DFT results

Task: estimate the r2SCAN on r2SCAN+rVV10 geometries result for intact adsorbed HfCp(NMe2)3 on β-Si3N4(0001) surface with 6.0 NH2 and 6.0 NH groups per nm² (surface coverage 0.67 nm⁻²).
Answer: ΔE_vac relative to the adsorbate-free surface -0.01 eV

Task: estimate the r2SCAN on r2SCAN+rVV10 geometries result for intact adsorbed MgCp2 on bare Ge(100), with buckled dimers (p(2×2)) (coverage 0.78 per nm²) (remark: partly dissociated, with a bond stretched by over 18%).
Answer: ΔE_vac relative to the adsorbate-free surface -0.49 eV

Task: estimate the r2SCAN on r2SCAN+rVV10 geometries result for intact adsorbed W(NtBu)2(NMe2)2 on hydroxylated α-Al2O3(0001), with 15.3 bridging OH per nm² (coverage 0.73 per nm²).
Answer: ΔE_vac relative to the adsorbate-free surface -0.07 eV

Q: What does r2SCAN on r2SCAN+rVV10 geometries give for intact adsorbed MeSO3H on am-HfO2 with a surface OH concentration of 6.7 per nm² (surface coverage 0.84 nm⁻²) (remark: one small patch, and a learned potential made the glass; at best metastable, as a reacted form is lower)?
A: The ΔE_vac relative to the adsorbate-free surface is 0.60 eV.

Task: estimate the r2SCAN on r2SCAN+rVV10 geometries result for reacted Pt(MeCp)Me3 (split into C8H13Pt (on Ge and Si) and CH3 (on Si)) on (100)-oriented Si0.5Ge0.5 with a bare surface (tilted dimers, p(2×2) superstructure) (surface coverage 0.82 nm⁻²) (remark: one random arrangement of the alloy; other products may be lower).
Answer: ΔE_vac relative to the adsorbate-free surface -1.13 eV

Q: What does r2SCAN on r2SCAN+rVV10 geometries give for the adsorbed product of the step O-Sb(NMe2)2* + H → O-Sb(NMe2)(NMeCH2)* + H2 (earlier: Sb(NMe2)3 binds at O-H and loses NMe2 as HNMe2) on α-cristobalite SiO2 (101) with silanol number αOH = 4.9 nm⁻² (single silanols) (surface coverage 0.61 nm⁻²) (remark: the product may have lower forms)?
A: The ΔE_vac relative to the adsorbate-free surface is -0.78 eV.

Task: estimate the r2SCAN on r2SCAN+rVV10 geometries result for the adsorbed product of the step O-AlEt2* + H2O → O-AlEt(OH)* + C2H6 (earlier: AlEt3 monomer binds at O-H and loses Et as C2H6) on am-InGaZnO4 with a surface OH concentration of 6.9 per nm² (surface coverage 0.86 nm⁻²) (remark: one small patch, and a learned potential made the glass; the surface is metastable, as it has a lower form; the product may have lower forms).
Answer: ΔE_vac relative to the adsorbate-free surface 0.48 eV

Task: estimate the r2SCAN on r2SCAN+rVV10 geometries result for the adsorbed product of the step O-H* + AlEt3 → O-AlEt2* + C2H6 on hydroxylated m-ZrO2(001) at a bridging OH coverage of 7.5 nm⁻² (surface coverage 0.93 nm⁻²) (remark: the product may have lower forms).
Answer: ΔE_vac relative to the adsorbate-free surface 0.26 eV

Task: estimate the r2SCAN on r2SCAN+rVV10 geometries result for the adsorbed product of the step ZnEt2 → ZnEt* + Et* on bare w-ZnO(10-10) (surface coverage 0.75 nm⁻²) (remark: the product may have lower forms).
Answer: ΔE_vac relative to the adsorbate-free surface -0.28 eV

Q: What does r2SCAN on r2SCAN+rVV10 geometries give for intact adsorbed imidazole on hydroxylated anatase TiO2 (001) facet with 4.7 singly coordinated OH groups per nm² (surface coverage 0.78 nm⁻²) (remark: the real surface's full reconstruction is left out)?
A: The ΔE_vac relative to the adsorbate-free surface is -1.14 eV.

Task: estimate the r2SCAN on r2SCAN+rVV10 geometries result for reacted Si2H6 (split into H4Si (with no bond to the surface) and FH2Si (with F from the slab, on Si)) on Si(100)-(2×1), with one F on each dimer atom (coverage 0.85 per nm²) (remark: other products may be lower).
Answer: ΔE_vac relative to the adsorbate-free surface -0.59 eV